Computed values

Task: estimate the LDA result for the (100) surface of TiPtSiGe [Pmn21] (3.7 Å film) (remark: doubtful: it includes the strain energy of another functional's geometry).
Answer: surface energy γ 1.5 J m-2

Task: estimate the GGA-PBEsol result for the (100) surface of K2S3 [Cmc21] (3.6 Å film).
Answer: average distance from each atom to its closest neighbor 2.442 Å, slab thickness d between the centres of the outermost atoms 3.315 Å and shortest interatomic distance 2.068 Å

Q: What does SevenNet-0+D3(BJ) (machine-learned potential) give for a neutral Se antisite on the S site (site 5 of 5) in ordered WS1.25Se0.75 [P1, triclinic] (24-atom cell, chemical potentials of the pure elements)?
A: The E_form is 0.6 eV.

Q: What does GGA-PBE give for the (11-20) surface of PbSnTe2 [R-3m] (9.2 Å film)?
A: The E_vac − E_VBM is 4.6 eV.

Task: estimate the rev-vdW-DF2 result for a 2D slab of plumbous bromide [Pnma, orthorhombic] (2-layer stack).
Answer: conduction-band effective mass 0.32 mₑ

Q: What does GGA-PBE give for Fe substituting for Ru in Ru2NiAl3 [Cmmm, orthorhombic] (dopant: Fe, 12.5%) (remark: doubtful)?
A: The electronic density of states near the Fermi level (within about 0.4 eV) is 0.357 states/eV per atom.

Task: estimate the SevenNet-0+D3(BJ) (machine-learned potential) result for a neutral O monovacancy (4-fold site) in ordered Hf0.75Zr0.25O2 [I-42m, tetragonal] (24-atom cell, chemical potentials of the pure elements).
Answer: E_form 6.8 eV

Task: estimate the PET-OMat-S (machine-learned potential) result for CoNiAl2 [P2_1, monoclinic].
Answer: volume per atom 12 Å3/atom

Task: estimate the GGA-PBE result for a (11-20) slab of TaMoCN [P3m1, trigonal] (4.4 Å thick film).
Answer: average distance from each atom to its closest neighbor 2.102 Å, slab thickness d between the centres of the outermost atoms 2.832 Å and shortest interatomic distance 2.079 Å

Task: estimate the GFN1-xTB (tight binding) result for a neutral Sn monovacancy in GeSi3C3Sn [Pmm2, orthorhombic] (periodic cell with 32 atoms).
Answer: electronic density of states near the Fermi level (within about 0.4 eV) 0.177 states/eV per atom

Task: estimate the GGA-PBE result for ordered Ta0.8Nb0.2C [R-3m, rhombohedral].
Answer: cell length a 3.168 Å and unit-cell parameter c 38.79 Å

Q: What does r²SCAN give for a neutral Th monovacancy (site 1 of 2) in HfTh3Pd12 [P-3m1, trigonal] (periodic cell with 32 atoms)?
A: The average outward displacement of the defect's nearest neighbors is -0.066 Å and the max. displacement of host atoms is 0.255 Å.

Q: What does r²SCAN give for Ga3AsN2 [Cmc2_1, orthorhombic]?
A: The As–neighbour distance averaged over the 4 closest atoms is 2.406 Å.

Q: What does GGA-PBEsol give for a (11-20) slab of CoPd [R-3m, rhombohedral] (9.2 Å thick film)?
A: The surface energy γ is 2.1 J m-2.

Q: What does PBE+D3(BJ) give for N substituting for S (site 1 of 4) in ordered Ta0.25Nb0.75SSe [P3m1, trigonal] (dopant: N, 25%)?
A: The electronic density of states near the Fermi level (within about 0.4 eV) is 0.559 states/eV per atom.

Q: What does LDA give for the (010) surface of Al2Se3 [Cc] (10.0 Å film)?
A: The E_vac − E_VBM is 6.1 eV.

Q: What does r²SCAN give for Mg3ZnTe2Se2 [Cmmm]?
A: The ΔE_mix vs. Cmmm Mg3ZnTe4 and Cmmm Mg3ZnSe4 is 36.21 meV/atom.

Q: What does r2SCAN+rVV10 give for a (11-20) slab of magnesium tin nitride [R3m, rhombohedral] (3.4 Å thick film) (remark: doubtful: it includes the strain energy of another functional's geometry)?
A: The surface energy γ is 1.5 J m-2.

Q: What does optB88-vdW give for ScAg2 [I4/mmm, tetragonal]?
A: The volume per atom is 19 Å3/atom.

Task: estimate the GGA-PBEsol result for ordered Zr0.5Ti0.5Ge0.5Si1.5 [C2, monoclinic].
Answer: volume per atom 15 Å3/atom

Task: estimate the GGA-PBE result for HfWC [P3m1, trigonal].
Answer: E_form -0.5 eV per atom

Q: What does GGA-PBEsol give for Rb substituting for Ba (site 2 of 2) in Ba3Hf2SnO9 [P4/mmm, tetragonal] (site fraction 1/6) (remark: doubtful)?
A: The substitutional energy is 4.6 eV.

Task: estimate the r2SCAN+rVV10 result for SnSb2Te4 [R-3m, rhombohedral].
Answer: calculated bandgap 0.2 eV

Task: estimate the GGA-PBE result for a (100) slab of WGeSi [P4/nmm, tetragonal] (8.1 Å thick film).
Answer: E_vac − E_F 4.8 eV

Q: What does GGA-PBEsol give for a (11-20) slab of ordered CeP0.5As0.5 [R-3m, rhombohedral] (4.1 Å thick film)?
A: The average distance from each atom to its closest neighbor is 2.726 Å, the slab thickness d between the centres of the outermost atoms is 2.117 Å and the shortest interatomic distance is 2.697 Å.

Task: estimate the PBE+D3(BJ) result for As substituting for S in Nb2SSe3 [P3m1] (1 in 4).
Answer: electronic density of states near the Fermi level (within about 0.4 eV) 0.659 states/eV per atom

Task: estimate the GGA-PBE result for Zn substituting for Hg in cinnabar mercury(II) telluride (site fraction 1/12).
Answer: unit-cell parameter c 10.40 Å, average nearest-neighbor distance at the 2-coordinate dopant site 2.660 Å and relative change in volume per atom -1.145 %

Q: What does PET-OMAD-S (machine-learned potential) give for GeSc2Se3S [Imm2]?
A: The E_form is -1.3 eV per atom.

Q: What does GGA-PBE give for C substituting for N (site 1 of 6) in InAl5N6 [Cm, monoclinic] (site fraction 1/18)?
A: The total spin magnetic moment of the cell is 0.999 μB and the highest spin moment of any atom is 0.279 μB.

Task: estimate the SCAN result for BiSbScFeO6 [R3] (remark: doubtful: it includes the strain energy of another functional's geometry).
Answer: E_form -2.0 eV per atom

Q: What does LDA give for a (010) slab of RuWO5 [Amm2, orthorhombic] (9.8 Å thick film)?
A: The electronic density of states near the Fermi level (within about 0.2 eV) is 0.312 states/eV per atom.

Task: estimate the GGA-PBEsol result for zinc-blende CdS [F-43m].
Answer: D_calc 4.836 g cm⁻³, average distance from each atom to its closest neighbor 2.526 Å and Cd–neighbour distance averaged over the 4 closest atoms 2.526 Å
When it is measured, the density is 4.82 g/cm³ (cubic).